| Crystal | Symmetry | Case | Theory | Remark | Result |
|---|---|---|---|---|---|
| RbZn4As3 | P4/mmm | neutral missing zinc atom (v_Zn), supercell size: 32 atoms, reference: pure elements | MS2 | doubtful: it includes the strain energy of another functional's geometry | formation enthalpy 0.94 eV |
| In3AlGa2As3Sb3 | P31m | - | PET-OMat-S (machine-learned potential) | - | bulk modulus B 43 GPa |
| ordered Zr0.5Ti0.5N(11-20) surface | P-6m2 | 4.6 Å thick layer | DFT-LDA | doubtful: it includes the strain energy of another functional's geometry | γ_surf 2.84 J/m^2 |
| ordered InSe0.5S0.5 | R3m | substitutional arsenic impurity at the sulfur site (As_S), 1 of 7 replaced | PBE+D3(BJ) | - | lattice parameter along the a axis 3.993 Å; c-axis length 24.19 Å; avg. dopant–NN distance (3 neighbors) 2.624 Å; relative change in mean atomic volume 0.319 % |